First-principles data

BEEF-vdW predicts that AlB₄N₅ (space group I4̄, tetragonal) has a calculated smallest direct gap of 4.937 eV.
DFT-r2SCAN predicts that CsScO2 (space group P63/mmc) has a lowest optical phonon at the zone centre (negative if imaginary) of 49.23 cm⁻¹.
DFT-r2SCAN predicts that RhNiHg2 (space group P4/mmm) has a density of states within about 0.2 eV of the Fermi level of 0.293 states/eV per atom and a mean Fermi velocity of 6.061 10⁵ m/s.
DFT-PBEsol predicts that AuInSn (space group P63mc) has a phonon-limited resistivity at 300 K of 19.5 μΩ cm.
WC gives HgMgLiP (space group F4̄3m, cubic) a volume of 17.6 Å³/atom.
DFT-r2SCAN gives TaMoVCrC2 (space group P4mm) (+2% uniaxial strain along [110]) a lowest optical phonon at the zone centre (negative if imaginary) of 139.7 cm⁻¹.
OFR2 gives ScInAlN3 (space group P3m1) (-1% biaxial strain in the (0001) plane) an energy relative to the unstrained cell of 3.615 meV/atom and a mean in-plane stress, positive in tension of -5.214 GPa.
DFT (LDA) predicts that Al₅AgMoNb (space group Pmm2, orthorhombic) has a density of states within about 0.2 eV of the Fermi level of 0.344 states/eV per atom.
DFT-PBEsol predicts that Mg2ZrO4 (space group Pbam) (remark: without LO-TO splitting) has a highest zone-center phonon frequency of 706 cm-1.
PET-OMat-S (machine-learned potential) predicts that In₂Rh₄Nb₃Ta (space group Amm2, orthorhombic) has a transverse speed of sound in a polycrystal of 1.773 km/s and an elastic Debye temperature of 231.0 K.
DFT-PBEsol predicts that Cu₄TiMg (space group Cmmm, orthorhombic) has a bulk modulus of 129 GPa.
EAM (force field) predicts that Ag₃Cu₅ (space group Amm2, orthorhombic) has a shear modulus (Hill average) of 24.70 GPa, a Young's modulus (Hill average) of 69.06 GPa, a Poisson's ratio (Hill average) of 0.398, a longitudinal speed of sound in a polycrystal of 3.954 km/s, a transverse speed of sound in a polycrystal of 1.627 km/s and an elastic Debye temperature of 226.0 K.
DD-RSH-CAM gives monoclinic nitrogen dioxide (under an applied pressure of 4 GPa) a calculated band gap of 6.52 eV.
DFT-PBEsol gives Ga₅In₂N₇ (space group R3m, rhombohedral) an elastic Debye temperature of 507.3 K.
DFT (LDA) predicts that Hf4N4SO (space group Cmmm) has a formation energy of -2.29 eV/atom.
DFT-r2SCAN gives Mg2Zn3S5 (space group I-4m2) a density of 3.237 g/cm³, a mean distance to the nearest neighbour of 2.365 Å, a lattice constant a of 3.882 Å, a lattice constant c of 27.58 Å and a mean distance from the S site to its 4 nearest neighbours of 2.382 Å.
r2SCAN+rVV10 predicts that Zr3CoAu5Al3 (space group Imm2) has a density of states within about 0.4 eV of the Fermi level of 0.339 states/eV per atom.
DFT-PBEsol gives GaAlZn₃CdNa₂S₈ (space group P1, triclinic) a lattice constant a of 6.400 Å, a lattice constant b of 6.680 Å, a lattice constant c of 8.122 Å, a density of 3.384 g/cm³ and a mean distance to the nearest neighbour of 2.340 Å.
r2SCAN+rVV10 gives cubic MnZrF6 (space group Fm-3m) (+1% biaxial strain in the (001) plane, other dimensions held) a largest spin moment on one atom of 4.436 μB, an energy relative to the unstrained cell of 2.199 meV/atom and a mean in-plane stress, positive in tension of 1.962 GPa.
rVV10 gives TiSn₄S₄Se₆ (space group P3m1, trigonal) (+2.25% (0001) biaxial strain, out-of-plane dimension fixed) (remark: without LO-TO splitting) a highest zone-center phonon frequency of 291 cm-1.
DFT-r2SCAN predicts that Al₂GaAs₃ (space group P3m1, trigonal) (biaxial ε_∥ = +2.4%, (112̄0) plane) has a calculated band gap of 1.18 eV.
DFT-PBEsol predicts that MgGa2Se2Te2 (space group P1) has a volume of 28.2 Å³/atom.
DFT (LDA) predicts that Mo₂PbBaO₆ (space group Fm3̄m, cubic) has a density of states within about 0.4 eV of the Fermi level of 0.370 states/eV per atom, a shear modulus (Hill average) of 84.06 GPa, a Young's modulus (Hill average) of 223.6 GPa, a highest zone-centre vibration of the computed cell of 693.9 cm⁻¹, a Poisson's ratio (Hill average) of 0.330 and a longitudinal speed of sound in a polycrystal of 6.260 km/s.
SCAN+rVV10 gives α-As2Te3 (space group C2/m) (+2% biaxial strain in the (001) plane) an energy relative to the unstrained cell of 3.849 meV/atom and a mean in-plane stress, positive in tension of 1.071 GPa.
DFT-r2SCAN predicts that half-Heusler titanium cobalt antimonide (space group F4̄3m, cubic) (-1% [110] uniaxial strain) has an energy relative to the unstrained cell of 1.084 meV/atom and a uniaxial stress, positive in tension of -2.080 GPa.
MACE-MPA-0 (machine-learned potential) gives Pt₂AlSi₂ (space group C2/m, monoclinic) a shear modulus (Hill average) of 57.37 GPa, a Young's modulus (Hill average) of 154.3 GPa, a Poisson's ratio (Hill average) of 0.345, a longitudinal speed of sound in a polycrystal of 4.995 km/s, a transverse speed of sound in a polycrystal of 2.432 km/s and an elastic Debye temperature of 321.4 K.
DFT-PBEsol predicts that CaCs₂Cl₄ (space group I4/mmm, tetragonal) has a formation energy of -2.27 eV/atom.
PBE0-1/3 predicts that BaSrNb4O12 (space group P2/m) has a bulk modulus of 130 GPa.
DFT (LDA) predicts that Rh₃Ru (space group Pm3̄m, cubic) has a density of states within about 0.4 eV of the Fermi level of 1.189 states/eV per atom and an energy of mixing from Rh and Ru in the Fm-3m structure of 6.450 meV/atom.
DFT-HSE06 predicts that CdCu₂SiS₂Se₂ (space group Fmm2, orthorhombic) has a volume of 21.0 Å³/atom.
DFT-PBEsol predicts that TaV2N3 (space group P63mc) has a bulk modulus of 254 GPa.
DFT-r2SCAN predicts that Au₃Li₂NaC₆ (space group R32, rhombohedral) has a calculated band gap of 1.75 eV.